DFT results

Formula & Symmetry & System & Theory & Remark & Result \\
\hline
zircon-type HfSiO$_4$ & - & substitutional Nb on the Hf site & HSE06 & - & minimum Nb–O interatomic distance in charge state +1 2.04 angstrom; Δr(Nb) from the lattice site, q = +1 0.00 angstrom; minimum Nb–O interatomic distance in charge state 0 2.12 angstrom; Δr(Nb) from the lattice site, q = 0 0.00 angstrom; minimum Nb–O interatomic distance in charge state -1 2.11 angstrom; Δr(Nb) from the lattice site, q = -1 0.17 angstrom \\
gaseous VMe3 & - & name: trimethylvanadium & PBE0-D3(BJ)//ωB97X-D3(BJ) & not checked against measurements & vertical ionization energy 7.90 eV; adiabatic ionization energy (AIE) including structural rearrangement of the cation 6.48 eV; EA_v 0.78 eV; AEA 1.04 eV; E(neutral) − E(anion) at the anion's equilibrium geometry 1.25 eV \\
bare monoclinic-phase ZrO$_2$ ($\bar{1}$11) substrate & - & surface O atom (bonded to 2 Zr, and to Si of the adsorbate; 0.2 Å above the adsorbate-free surface's top heavy atom) beside reacted SiCl4 (split into Cl3Si (on O and Zr) and Cl (on Zr)), coverage = 0.75/nm2 & r²SCAN on r²SCAN+rVV10 geometries & other products may be lower & net Bader charge of the oxygen atom in the ground state -1.52 e; atoms-in-molecules (AIM) charge on O with the core vacancy present and its charge counted -0.89 e \\
the aqueous oxidation of the Si-Si bond of SiH3-SiH3 (a cluster model of silicon) by H2O2 with HCl & - & 3 further explicit waters, etchant at 1 mol/L, its parts already together, an alternative to the lowest path found, multistep oxidation & r²SCAN-D4/SMD//B3LYP-D4 & this method missed its lab check & free energy of activation ΔG$_{act}$ (25 °C, max. rise from reactants or any prior minimum) 138.8 kJ/mol \\
yttrium-doped wurtzite AlN (16.7% of cation sites) & - & (0001) growth plane, +1% biaxial strain, one quasi-random Al$_{40}$Y$_8$N$_{48}$ simulation cell, free of domain walls & LDA & not checked against measurements & elastic constant C$_{11}$ 302 GPa; elastic constant C$_{12}$ 135 GPa; elastic constant C$_{13}$ 121 GPa; elastic constant C$_{33}$ 260 GPa; elastic constant C$_{44}$ 98 GPa \\
bare Mo(110) surface & - & reaction SiMe2(NMe2)2 → SiMe2(NMe2)* + NMe2* (SiMe2(NMe2)2 = bis(dimethylamino)dimethylsilane), surface cell area 1.12 nm², p = 10 Pa & transition-state theory on rev-vdW-DF2//r²SCAN+rVV10 & this method missed its lab check on sticking probabilities; crowded by its periodic images & log10[k(250 °C)/s⁻¹] for the adsorbed precursor state reacting 12.7 \\
α-quartz SiO2 & P3221 & Cd on Si's site, in its lowest form at each charge & HSE06 & a doubtful state; depends on the cell's size; not checked against measurements & shift per unit pressure of the (0/-1) defect level measured from the valence band edge, E$_T$ − E$_V$ 228 meV/GPa; pressure coefficient of E$_C$ − ε(0/-1) -123 meV/GPa \\
amorphous In-Ga-Zn oxide (In:Ga:Zn = 3:1:2) & - & O atom (bonded to 2 In and 1 Ga; 2.60 Å from the defect) at interstitial H (charge -1; as H on metal; nearest metals Zn at 1.7 Å, Ga at 1.8 Å, In at 2.6 Å, Ga at 3.2 Å and Zn at 3.2 Å) & r²SCAN & not checked against measurements; a learned potential made the glass; usually not the lowest form at this charge; without the cell's charged background, about 0.2 eV higher per unit of positive charge; with the core hole its sign may differ & O 1s binding energy shift in the initial-state approximation, relative to the O mean in the pristine film -0.14 eV; O 1s binding energy shift in the initial-state approximation, relative to the same atom without the defect -0.26 eV \\
monoclinic HfO$_2$ & - & defect pair of substitutional W on the Hf site and the H interstitial, energetically preferred configuration in each charge state & r²SCAN & the supercell may bias an open shell's anisotropy; not checked against measurements & ∂E^f/∂ε$_{biax}$, (001) plane, tensile ε > 0, q = -1, E$_F$ = VBM -84 meV/%; strain derivative of the defect formation energy under uniaxial tension along [100], charge state -1, Fermi level at the VBM -81 meV/% \\
beta-Si$_3$N$_4$ & - & defect pair of substitutional B on the Si site and substitutional C on the Si site, charge +1, spin 1, about Cs symmetry, nucleus: Si with 4 N at 1.73 to 1.75 Å, 3.15 Å from the atom with the most spin, mean of 2 alike & HSE06 & the isotropic part lacks core polarization & isotropic hyperfine interaction with the ²⁹Si nucleus 3.16 MHz; b(²⁹Si) (A∥ = a + 2b) -0.50 MHz \\
gas-phase electron-impact dissociative ionization CF$_2$Cl + e⁻ → Cl⁺ + CF$_2$ + 2e⁻ & - & - & r²SCAN-D4//ωB97X-D3(BJ) & not checked against measurements & thermochemical reaction threshold ΔE(0 K) 15.49 eV \\
Pt(111)/wz-Al$_{0.86}$Sc$_{0.14}$N(0001)/Pt(111) heterostructure under short-circuit conditions & - & film: 8 cation layers, single domain, alloy ordering: zigzag minority-cation chains, electrodes: FCC Pt strained to film, interfaces: abrupt & RPBE on r²SCAN+rVV10 geometries & the same calculation in HSE06 missed its lab check & Schottky barrier for electrons Φ$_{Bn}$ (P away from the contact) 2.19 eV; electron barrier Φ$_e$ at the interface with positive bound polarization charge 2.40 eV; φ$_{Bp}$ at the interface where P points from the electrode into the film 1.37 eV; hole SBH at the interface on the head side of the polarization vector 1.17 eV \\
rutile (TiO$_2$) & - & substitutional Er on the Ti site & DD-RSH-CAM & this method missed its lab check & highest stable defect charge state 1 e; lowest stable charge state q -1 e \\
orthorhombic PtBi$_2$ & Pbca, No. 61 & relaxed using the r2SCAN functional, a the shortest axis and c the longest & r²SCAN & without dispersion, so weakly bound layers or chains may lie too far apart & a-axis ρ₀λ figure of merit in the constant-mean-free-path approximation 43.7 ×10⁻¹⁶ Ω m²; ρλ along the b axis at constant λ 40.5 ×10⁻¹⁶ Ω m²; ρ₀λ product along c (constant mean free path approximation) 38.1 ×10⁻¹⁶ Ω m²; product of bulk resistivity and electron mean free path ρ$_{0λ}$ (constant λ, conductivity averaged over directions) 40.6 ×10⁻¹⁶ Ω m² \\
rutile TiO2 with 2 Al for Ti and 1 O vacancy in 16 formula units & - & lowest arrangement found, (100) film at +2% biaxial strain, space group P1, the ideal rutile cell's axes, single domain at 0 K and fixed strain & LDA & the same calculation in r2SCAN+rVV10 missed its lab check; the rutile cell can't hold a distortion that may lower it; the cell is polar, so this may be a frozen ferroelectric's response; undoped rutile TiO2 comes out much too soft & average static permittivity ⟨ε$_s$⟩ 111; out-of-plane static dielectric constant 75.1; ε$_s$ along a 75.4; static relative permittivity along the b axis 94.0; static k value in the c direction 165 \\
bare Ru(0001) surface & - & reaction C2H5S* + H2 → EtSH + H* at a full inhibitor layer of ethanethiol (bound by EtSH → C2H5S* + ½ H2; 6.3 per nm²), surface cell area 1.57 nm², p = 10 Pa & transition-state theory on r²SCAN+rVV10 & this method missed its lab check on layers' densities and losses; a lower path may exist; the loss may only thin the layer & log10 of net reaction events per site per second at 150 °C, disregarding competing reactions -6.0; log10 of net reaction events per site per second at 250 °C, disregarding competing reactions -4.1; log10 of net reaction events per site per second at 350 °C, disregarding competing reactions -2.9; log10 of net reaction events per site per second at 450 °C, disregarding competing reactions -2.0 \\
reaction CH* → C* + H* on Si-terminated tetragonal MoSi2(112) & - & - & harmonic transition-state theory on optB88-vdW//rev-vdW-DF2 & the same calculation in rev-vdW-DF2 missed its lab check on barriers; the surface itself rearranges & log10 of the forward rate coefficient in s⁻¹ at 200 °C -5.6; log10 of the forward rate coefficient in s⁻¹ at 300 °C -2.3; log10 of the forward rate coefficient in s⁻¹ at 400 °C 0.0; log10 of the reverse rate coefficient in s⁻¹ per surface site at 300 °C, for unit coverages of the reacting species 4.8 \\
clean Si(111)-2×2 with adatoms & - & band of the Si-Si stretch of SiH3 bonded to Si (mixed with the Si-Si stretch of SiH2 bonded to two Si; motion of the slab's own bonds; one mode per cell) at the reacting site after the step Si2H6(g) → Si2H5* + H* (at an adatom and the nearest rest atom (bare Si and bare Si)), 1.5 nm² cell & rev-vdW-DF2 & the product may have lower forms & ν̃_harm 388 cm^-1 \\
amorphous InGaO_x (In/Ga = 3/1) & - & 16 O atoms (those within 4 Å of the defect) at an O vacancy holding two H (charge 0; as two H on metals; the missing O was bonded to 1 In and 2 Ga; nearest metals Ga at 1.8 Å, In at 2.2 Å, Ga at 2.5 Å, Ga at 2.9 Å and Ga at 3.5 Å) & r²SCAN & not checked against measurements; a learned potential made the glass & initial-state ⟨E$_B$(defect) − E$_B$(no defect)⟩ for the O 1s level of the same atoms 0.00 eV \\
hexagonal NbB$_2$ & - & no grain boundaries, completely diffuse surface scattering, orientation average & RPBE + a Boltzmann size-effect model & not checked against measurements; its bulk resistivity comes from a calculation that missed its lab check & line resistivity at 295 K (5 nm CD, aspect ratio 1) 21.9 uOhm cm; line resistivity at 295 K (10 nm CD, aspect ratio 1) 15.7 uOhm cm; line resistivity at 295 K (20 nm CD, aspect ratio 1) 12.6 uOhm cm; line resistivity at 295 K (50 nm CD, aspect ratio 1) 10.9 uOhm cm \\
isolated neutral He–Zn atom pair & - & energies in the center-of-mass system, collision at zero impact parameter, lowest state found & scalar-relativistic Hartree-Fock & not checked against measurements & r$_{min}$(E = 1 eV) 1.900 angstrom; r$_{min}$(E = 3 eV) 1.438 angstrom; r$_{min}$(E = 10 eV) 1.068 angstrom; r$_{min}$(E = 30 eV) 0.810 angstrom; r$_{min}$(E = 100 eV) 0.555 angstrom; r$_{min}$(E = 300 eV) 0.3688 angstrom \\
amorphous phase of InGaZnO$_4$ (270 K/ps quench) & - & In atom (with a share of the trapped electrons; neighbours O at 2.17, 2.25 and 2.48 Å; nearest metal Zn at 2.65 Å; 3.49 Å from the defect) at interstitial H (charge -1; as a hydroxyl; nearest metals Ga at 2.5 Å, Zn at 2.6 Å, Zn at 2.7 Å, In at 2.7 Å and Zn at 2.8 Å) & HSE06 on r²SCAN geometries & such values missed their lab check, which had only other elements; a learned potential made the glass; it may ionize in a larger cell; metals trap two of the electrons, and in HSE06 such forms are almost never as stable as charge +1; includes a lasting rearrangement of the glass; the sign means little, as η is near 1 & ¹¹⁵In C_Q 371 MHz; quadrupolar asymmetry 0.94 \\
gas-phase DEA reaction InFBr + e⁻ → InF⁻ + Br & - & - & ωB97M-V//ωB97X-D3(BJ) & not checked against measurements & thermochemical reaction threshold ΔE(0 K) 1.01 eV \\
amorphous InGaZnO_x (In/Ga/Zn molar ratio 1/1/4) & - & O atom (neighbours Ga at 1.87 Å (which has 4 O), Ga at 2.01 Å (5 O), Zn at 2.06 Å (4 O), Zn at 2.08 Å (4 O)), sample 2, generated by quenching, no defect introduced, smeared by 1 eV, energy axis anchored to the peak position measured for ZnO & r²SCAN with a full core hole & not checked against measurements; a learned potential made the glass & O K-edge absorption intensity at the top of peak 1 of 2 (as a cross section) 1.26 Mb; oxygen K-edge photoabsorption cross section at peak 2 of 2 1.24 Mb \\
clean Ge(001)-(2×1) apart from the reaction site & - & reaction H* + H* → H2(g) (recombinative desorption) at the two atoms of one dimer (Ge-H and Si-H), A = 2.56 nm² per surface cell & rev-vdW-DF2//r²SCAN+rVV10 & r2SCAN+rVV10 missed its lab check on barriers; a higher saddle may lie on the way; other bonds change too; the surface rearranged as it relaxed & energy barrier 1.76 eV; reverse activation barrier measured from the adsorbed final state 0.63 eV \\
H$_2$Se adsorbate on the clean (110) surface of tungsten & - & coverage 0.88 per nm², reacted: split into Se (on W) and 2 × H (on W), 2 Se-H bonds opened & rev-vdW-DF2 & the same calculation in r2SCAN+rVV10 missed its lab check; other products may be lower & reactive adsorption energy from the gas (negative if exothermic) -4.89 eV \\
pristine AlN(10$\bar{1}$0) & - & surface Al atom (bonded to 3 N, and to Cl of the adsorbate; level with the adsorbate-free surface's top heavy atom; Al-N 1.84 to 1.92 Å, Al-adsorbate Cl 2.28 Å; one of 2 alike) beside intact adsorbed ZrCl4, coverage = 1.08/nm2 & r²SCAN ΔSCF on r²SCAN+rVV10 geometries & its lab check passed, but had no case like this; its calibration, in a metal, may not carry over & Al 2p3/2 BE (vs. E$_{vac}$ of the adsorbate-free surface, one-point calibration to experiment) 78.78 eV \\
Al3Nb & I4/mmm & randomly placed Al atoms on Nb sites, D022 structure, 12.0 per 100 lattice sites, or 48% of the Nb sites & r²SCAN on PBEsol geometries & a cell changed shape, which a film might not allow & DOS at E$_F$ 0.34 states/(eV atom) \\
pristine RuAl(110) & - & surface Ru atom (bonded to 6 Al and 4 Ru, and to Cl of the adsorbate; 0.1 Å above the adsorbate-free surface's top heavy atom; one of 2 alike) beside reacted AlCl3 (split into AlCl2 (on Ru) and Cl (on Al and Ru)), coverage = 1.00/nm2 & RPBE ΔSCF on r²SCAN+rVV10 geometries & its lab check passed, but had no case like this; its calibration, in a metal, may not carry over; other products may be lower & Ru 3d5/2 core-level binding energy relative to E$_F$ (calibrated against one experimental peak) 278.66 eV \\
monoclinic HfZrO$_4$ & Pc, No. 7 & defect pair of substitutional N on the O site and substitutional Sr on the Hf site, polar orthorhombic phase, Hf and Zr in alternate (001) planes, charge 0, at a 3-fold site of O, C1 symmetry, local vibrational mode: the only one, mainly a stretch of O-N & PBEsol at r²SCAN's lattice & its lab check passed, but had no case like this & ν$_{harm}$ 1019 cm^-1 \\
gas-phase dissociative electron attachment e⁻ + CuCp(NH3) → CuCp⁻ + NH3 & - & - & B2GP-PLYP-D3(BJ)//ωB97X-D3(BJ) & not checked against measurements; a structure keeps a stray imaginary mode & thermochemical reaction threshold ΔE(0 K) 0.72 eV \\
elementary step CH$_3$C(CH$_2$)(CH$_3$)NH$_2$* + * → CH$_3$C(CH)(CH$_3$)NH$_2$* + H* on Ir(111) & - & - & harmonic transition-state theory on r²SCAN+rVV10//rev-vdW-DF2 & the same calculation in rev-vdW-DF2 missed its lab check on barriers & log10 of the forward rate coefficient in s⁻¹ at 200 °C 10.6; log10 of the forward rate coefficient in s⁻¹ at 300 °C 11.0; log10 of the forward rate coefficient in s⁻¹ at 400 °C 11.3; log10 of the reverse rate coefficient in s⁻¹ per surface site at 300 °C, for unit coverages of the reacting species 7.2 \\